Calculated properties

Calculations on Y2CuAgSe4 (space group #8) with LDA yield an energy of mixing from YCuSe2 and YAgSe2 in the C2/m structure of 19.05 meV/atom and a hole mass (harmonic mean over directions) of 0.362 m_e.